## tetragonal Nb5Te4(100) on tetragonal La2O2Te(103)
r2SCAN+rVV10 results
remark: this method failed a lab check: work of separation
work of separation: 0.248 J/m²

## rock-salt InTe(110) on cubic Y3Al5O12(110)
r2SCAN+rVV10 results
shortest distance across: 2.09 Å

## Hf-terminated SrHfO3(101) (orthorhombic perovskite type) covered by Ti(0001)
r2SCAN+rVV10 with HSE06 band edges results
electron barrier: 1.43 eV

## monolayer Bi2Se3 supported on Ru(0001)
r2SCAN+rVV10 results
unrelaxed work of separation: 1.81 J/m²
spacing: 2.18 Å
work function of the contact: 5.14 eV
change of vacuum level on adding the sheet: -0.422 eV

## cubic CdTe(100) on monoclinic Al2O3(100)
r2SCAN+rVV10 results
work of separation: 0.303 J/m²
shortest distance across: 2.68 Å
interface dipole: 0.656 eV

## Ta4AlC3 MAX phase
r2SCAN+rVV10 results
work of adhesion to Ni(111) by r2SCAN+rVV10: 5.43 J/m²

## SrF2(111) (fluorite type) covered by Pd(001)
r2SCAN+rVV10 results
remark: this method failed a lab check: a work of adhesion's change between two substrates
work of separation: 0.610 J/m²
work of adhesion (at most twice the metal's surface energy): 0.608 J/m²
contact angle: 135 degrees

## Zn4SeS3 [P-43m], (100) surface
r2SCAN meta-GGA results
surface energy: 0.72 J/m2

## film of cubic Rb2O(100) on tetragonal MgF2(100), fit 3
r2SCAN+rVV10 with HSE06 band edges results
valence offset (film less substrate): 8.23 eV
conduction offset (film less substrate): 1.35 eV

## Pnma CaMnO3(001) on Fm-3m HfO2(110), fit 2
r2SCAN+rVV10 results
work of separation: 1.84 J/m²
shortest distance across: 2.14 Å
interface dipole: -0.496 eV

## Fm-3m Cs2GeF6(110) on Pnma YF3(010)
r2SCAN+rVV10 with HSE06 band edges results
valence offset (film less substrate): -0.646 eV
conduction offset (film less substrate): -2.17 eV

## hexagonal Ta2GaC(0001) on cubic Xe(100), fit 3
r2SCAN+rVV10 results
remark: this method failed a lab check: work of separation
work of separation: 0.182 J/m²

## fcc Au(110) on skutterudite IrAs3(110), fit 3
r2SCAN+rVV10 results
shortest distance across: 2.49 Å
interface dipole: 0.490 eV

## BaY2F8 [C2/m]
r2SCAN meta-GGA results
calculated band gap: 7.98 eV

## film of cubic AlAs(110) on rhombohedral CaSnF6(01-12)
r2SCAN+rVV10 with HSE06 band edges results
valence offset (film less substrate): 6.36 eV
conduction offset (film less substrate): 0.373 eV

## Ti2GaGe3 [Amm2], (1 1 1) slab
r2SCAN meta-GGA results
surface energy: 1.39 J/m2

## monoclinic V2O5(001) on orthorhombic FeP2(010)
r2SCAN+rVV10 results
work of separation: 1.00 J/m²
shortest distance across: 1.54 Å
interface dipole: 1.85 eV

## BN on MoSe2
r2SCAN+rVV10 results
binding energy: 17.2 meV/Å²
spacing: 3.51 Å
interface dipole: -0.163 eV

## Pm-3m BaSnO3(100) on Immm CsO(011)
r2SCAN+rVV10 with HSE06 band edges results
valence offset (film less substrate): -2.28 eV
conduction offset (film less substrate): -2.92 eV

## rhombohedral Ga2O3(10-11) covered by trigonal Ta2C(10-10)
r2SCAN+rVV10 with HSE06 band edges results
remark: this method failed a lab check: a barrier's change between two metals on one substrate
electron barrier: 0.348 eV
hole barrier: 4.29 eV

## Pm-3m TlCl(110) on I-42d CuInS2(110)
r2SCAN+rVV10 with HSE06 band edges results
valence offset (film less substrate): -1.26 eV
conduction offset (film less substrate): -0.182 eV

## cubic YPt3(110) on fcc Cu(110), fit 3
r2SCAN+rVV10 results
work of separation: 3.81 J/m²
shortest distance across: 2.34 Å
contact potential: 0.301 eV

## cubic HfC(100) on bcc W(110)
r2SCAN+rVV10 results
work of separation: 3.60 J/m²
shortest distance across: 2.21 Å
contact potential: -0.801 eV

## brenkite (Ca2(CO3)F2)
an optimally tuned hybrid (PBE-based) results
calculated excess of the least direct gap over the band gap, by the optimally tuned hybrid: 0.02 eV
tuned share of exact exchange at short range: 42.9 %
spread of the Wannier function that it's tuned on: 3.27 Å²

## Pm-3m KMgF3(110) on I-42d CuInSe2(110)
r2SCAN+rVV10 results
work of separation: 0.740 J/m²
shortest distance across: 2.23 Å
interface dipole: -0.668 eV

## P21/c Sr2B2O5(001) on P2/c GdTaO4(001)
r2SCAN+rVV10 results
work of separation: 1.31 J/m²
shortest distance across: 2.22 Å
interface dipole: -2.23 eV

## vertical PtSTe/ZrNBr heterostructure of monolayers
HSE06 with r2SCAN's spin-orbit shift results
remark: unreliable, as it has next to no gap
calculated lower sheet's gap: 2.58 eV
calculated upper sheet's gap: 1.23 eV

## FeCo2Sn3 [Pmma]
r2SCAN meta-GGA results
formation energy: 0.07 eV/atom

## monoclinic Mg3P2O8(011) covered by rhombohedral Bi(01-12)
r2SCAN+rVV10 with HSE06 band edges results
remark: this method failed a lab check: a barrier's change between two metals on one substrate
electron barrier: 2.35 eV
hole barrier: 4.90 eV

## LaMg6Ga2 [P4/mmm]
r2SCAN meta-GGA results
volume: 22.8 Å³/atom

## hexagonal Sc5Si3(0001) on hexagonal Re(0001)
r2SCAN+rVV10 results
work of separation: 3.98 J/m²
shortest distance across: 2.47 Å
contact potential: -0.835 eV

## HfTaSe4 [P3m1]
r2SCAN+rVV10 results
bulk modulus: 40 GPa